DFT results

r2SCAN+D3(BJ) predicts that C12H16Cl2AuN4O2 [P-1, triclinic] (+0.8% biaxial strain in the (001) plane) has a mean atomic volume of 10.1 Å³/atom.